Simulation summary

r2SCAN with HSE06 band edges gives a substitutional Cr impurity at the Al site in CuAu-ordered Ga0.5Al0.5As (P-4m2, No. 115) (alloy with ordered site occupancies, growth conditions best suited to forming the defect, μ_Cr − μ_Cr(elemental) = -0.07 eV, μ_Al − μ_Al(elemental) = -0.53 eV) (remark: not checked against measurements) a formation energy with Fermi level at valence band top (charge +1) of 0.97 eV, a formation energy with Fermi level at valence band top (charge 0) of 1.45 eV, a formation energy with Fermi level at valence band top (charge -1) of 2.50 eV, a formation energy with Fermi level at valence band top (charge -2) of 4.25 eV and a formation energy with Fermi level in mid gap of 1.45 eV.